First-principles data

[LAK on r2SCAN geometries] amorphous phase of InGaZnO4 (270 K/ps quench), In atom (bonded to 6 O; 2.49 Å from the defect) at interstitial H (charge +1; as a hydroxyl; nearest metals In at 2.5 Å, Zn at 2.5 Å, Zn at 2.7 Å, Zn at 2.7 Å and In at 2.7 Å) (remark: such values missed their lab check, which had only other elements; a learned potential made the glass): nuclear quadrupole interaction constant C_Q(¹¹⁵In) = -99 MHz